Simulation summary

## Li2P2S6 in C2/m
TASK results
calculated difference between the minimum direct gap and the fundamental gap with the TASK functional: 0.37 eV

## AgCdVO4 in P1
TASK results
calculated difference between the minimum direct gap and the fundamental gap with the TASK functional: 0.02 eV

## CaGaF5 in C2/c
TASK results
calculated difference between the minimum direct gap and the fundamental gap with the TASK functional: 0.00 eV

## CeSiO4 in I41/amd
TASK results
calculated difference between the minimum direct gap and the fundamental gap with the TASK functional: 0.04 eV

## LiMgPS4 in I-4
TASK results
calculated difference between the minimum direct gap and the fundamental gap with the TASK functional: 0.22 eV

## lithium tetrachlorozincate in I-42m
TASK results
calculated difference between the minimum direct gap and the fundamental gap with the TASK functional: 0.00 eV

## Li4CrO5 in C2/c
TASK results
calculated difference between the minimum direct gap and the fundamental gap with the TASK functional: 0.05 eV

## Zn2NCl in Pna21
TASK results
calculated difference between the minimum direct gap and the fundamental gap with the TASK functional: 0.00 eV

## Li2GeMoO6 in R3
TASK results
calculated difference between the minimum direct gap and the fundamental gap with the TASK functional: 0.02 eV

## chalcopyrite copper gallium telluride
TASK results
calculated difference between the minimum direct gap and the fundamental gap with the TASK functional: 0.00 eV

## cation-ordered wurtzite Zn3WN4
TASK results
calculated difference between the minimum direct gap and the fundamental gap with the TASK functional: 0.21 eV

## lithium zinc phosphide in P6_3mc
TASK results
calculated difference between the minimum direct gap and the fundamental gap with the TASK functional: 0.00 eV

## SrVSbO6 in P312
TASK results
calculated difference between the minimum direct gap and the fundamental gap with the TASK functional: 0.12 eV

## lithium thioantimonite in R3m
TASK results
calculated difference between the minimum direct gap and the fundamental gap with the TASK functional: 0.10 eV

## Pb2Bi2HgTe5 in R-3m
TASK results
calculated difference between the minimum direct gap and the fundamental gap with the TASK functional: 0.00 eV

## LiCd2Br2Cl3 in P3m1
TASK results
calculated difference between the minimum direct gap and the fundamental gap with the TASK functional: 0.13 eV

## Li2SrSiS4 in I-42m
TASK results
calculated difference between the minimum direct gap and the fundamental gap with the TASK functional: 0.00 eV

## ZnAu2Br4 in Ima2
TASK results
calculated difference between the minimum direct gap and the fundamental gap with the TASK functional: 0.28 eV

## Cs2RbYF6 in P-1
TASK results
calculated difference between the minimum direct gap and the fundamental gap with the TASK functional: 0.11 eV

## LiCdPS4 in I-4
TASK results
calculated difference between the minimum direct gap and the fundamental gap with the TASK functional: 0.31 eV

## AgGaSiSe4 in I-4
TASK results
calculated difference between the minimum direct gap and the fundamental gap with the TASK functional: 0.23 eV

## BeMo2O7 in C2
TASK results
calculated difference between the minimum direct gap and the fundamental gap with the TASK functional: 0.60 eV

## SnS2O6F2 in P2_1/c
TASK results
calculated difference between the minimum direct gap and the fundamental gap with the TASK functional: 0.16 eV

## ReTeS in F-43m
TASK results
calculated difference between the minimum direct gap and the fundamental gap with the TASK functional: 0.46 eV